Calculated properties

With PBEsol, we obtain for SnZn₃S₄ [Pm-3m, cubic] a theoretical density of 5.196 g/cm3, an avg. NN distance rNN of 2.606 Å, a unit cell dimension a of 5.212 Å and a mean distance between the zinc site and the 6 closest atoms of 2.606 Å.

With r2SCAN, we obtain for Bi₃AuO₆ [P2/m, monoclinic] a theoretical density of 9.863 g/cm3, an avg. NN distance rNN of 2.146 Å, a unit cell dimension a of 3.972 Å, a b of 5.669 Å, a lattice parameter c of 6.989 Å and a lattice parameter β (conventional cell) of 100.2 deg.

With HSE06, we obtain for MnAl2HfO6 [R3] (remark: not the ground state) a theoretical density of 6.429 g/cm3, an avg. NN distance rNN of 1.915 Å, a unit cell dimension a of 5.088 Å, a lattice parameter c of 13.25 Å and a mean distance between the hafnium site and the 6 closest atoms of 2.098 Å.

With r2SCAN, we obtain for CuIn₂ [P-3m1, trigonal] a theoretical density of 7.688 g/cm3, an avg. NN distance rNN of 2.803 Å, a unit cell dimension a of 3.249 Å, a lattice parameter c of 13.85 Å and a mean distance between the indium site and the 12 closest atoms of 3.223 Å.

With HSE06+D3, we obtain for TeAsCl [P3m1, trigonal] a theoretical density of 4.909 g/cm3, an avg. NN distance rNN of 2.746 Å, a unit cell dimension a of 3.876 Å, a lattice parameter c of 6.186 Å and a mean distance between the chlorine site and the 3 closest atoms of 2.756 Å.

Calculations on RuRh₄ [R-3m, rhombohedral] with PBEsol yield a theoretical density of 12.64 g/cm3, an avg. NN distance rNN of 2.655 Å, a unit cell dimension a of 2.669 Å, a lattice parameter c of 32.74 Å and a mean distance between the ruthenium site and the 12 closest atoms of 2.658 Å.

With r2SCAN, we obtain for La₂Ir₄GeSn₃ [P-4m2, tetragonal] a theoretical density of 11.53 g/cm3, an avg. NN distance rNN of 2.766 Å, a unit cell dimension a of 4.458 Å, a lattice parameter c of 10.70 Å and an average distance from the Sn site to the atoms in its nearest-neighbour shell of 2.623 Å.

Calculations on NaAsF₄ [Pmn2₁, orthorhombic] with PBEsol yield a theoretical density of 3.963 g/cm3, an avg. NN distance rNN of 2.074 Å, a unit cell dimension a of 3.498 Å, a b of 5.657 Å, a lattice parameter c of 7.365 Å and a mean distance between the sodium site and the 9 closest atoms of 2.501 Å.

With PBEsol, we obtain for Ga₁₂Mo [Im-3, cubic] a theoretical density of 7.167 g/cm3, an avg. NN distance rNN of 2.747 Å, a unit cell dimension a of 7.560 Å and a mean distance between the molybdenum site and the 12 closest atoms of 2.747 Å.

With r2SCAN+rVV10, we obtain for ZrTaSnS6 [Cm] a theoretical density of 4.880 g/cm3, an avg. NN distance rNN of 2.500 Å, a unit cell dimension a of 19.04 Å, a b of 3.561 Å, a lattice parameter c of 5.856 Å and a lattice parameter β (conventional cell) of 90.52 deg.

Calculations on IrPO₂F₆ [Cmmm, orthorhombic] with HSE06+D3 yield a theoretical density of 4.525 g/cm3, an avg. NN distance rNN of 1.748 Å, a unit cell dimension a of 5.780 Å, a b of 8.148 Å, a lattice parameter c of 5.753 Å and a mean distance between the phosphorus site and the 2 closest atoms of 1.431 Å.

With r2SCAN, we obtain for SnHgAu₂S₂Te₂ [Fmm2, orthorhombic] a theoretical density of 7.500 g/cm3, an avg. NN distance rNN of 2.565 Å, a unit cell dimension a of 8.518 Å, a b of 8.836 Å, a lattice parameter c of 12.15 Å and a mean distance between the gold site and the 4 closest atoms of 2.631 Å.